| Crystal | Symmetry | Case | Functional | Result | measured |
|---|---|---|---|---|---|
| CsCuTe4 | P212121 | - | r2SCAN+rVV10 | shear modulus 12 GPa; tensile modulus 30 GPa | - |
| CuHfSnO₅ | P2₁, monoclinic | - | r2SCAN+rVV10 | D_calc 7.79 g/cm3 | - |
| Ti₁₁CrGa₆ | P-62m, hexagonal | - | r²SCAN | shear modulus 74 GPa; tensile modulus 183 GPa | - |
| Mo₂N | I4₁/amd, tetragonal | - | r²SCAN | D_calc 9.53 g/cm3; decomposition energy ΔEd (compound minus competing phases) 44 meV per atom; cohesive energy 5.67 eV/atom; Fermi-level density of states 0.68 per eV per atom | density = 9.3 g/cm³ (β, tetragonal) |
| Mg₂BeO₃ | Pm, monoclinic | - | r²SCAN | average volume per atom 8.5 Å³/atom | - |
| BeB₉O₁₃(OH)₃ | P1, triclinic | - | r2SCAN, from the elastic constants | longitudinal sound velocity vl (polycrystalline average) 10.61 km/s; shear-wave speed in the polycrystal 6.84 km/s; elastic Debye temperature 1161 K | - |
| YIn3O3 | P21/m | - | r²SCAN | formation energy per atom -1.84 eV/atom | - |
| CoMoN2 | P63/mmc | double counting: fixed, bands: r2scan, kelvin: 600 | r2SCAN+DMFT at 600 K with a fixed double counting, paramagnetic | DMFT bandgap Eg in the PM phase 0.0 eV; largest PM-state long-lived site magnetic moment along one axis calculated with DMFT 0.79 Bohr magnetons; highest DMFT-calculated instantaneous local moment along the quantization axis 1.66 Bohr magnetons | - |